Simulation summary

compound; symmetry; system; method; lattice parameter a [Å]; c [Å]; average distance from the dopant site to its 6 nearest neighbors [Å]; change in cell volume per atom [%]
Y4Sb2S3; P-6m2, #187; Ge_Sb (site 1 of 2), x_Ge = 25%; r²SCAN; 8.485; 3.948; 2.996; -1.016